## hafnium oxide, PKA on the Hf sublattice, monoclinic P2_1/c baddeleyite structure with a < b < c and β = 99°, CN = 7 (O), 192-atom cell, 0 K, knock-on direction [-0.66 0.46 -1], 10° off aiming at a bonded neighbour, line of flight 0.4 Å from the O atom 2.2 Å in front
r2SCAN molecular dynamics results
remark: this method missed its lab check in oxides; from the kinematics of one head-on collision with a free atom
minimum H ion energy to give the threshold recoil (for any lasting damage): 2640 eV
minimum He ion energy to give the threshold recoil (for any lasting damage): 688 eV
minimum B ion energy to give the threshold recoil (for any lasting damage): 274 eV
minimum F ion energy to give the threshold recoil (for any lasting damage): 170 eV
minimum Ar ion energy to give the threshold recoil (for any lasting damage): 98.7 eV
minimum As ion energy to give the threshold recoil (for any lasting damage): 70.8 eV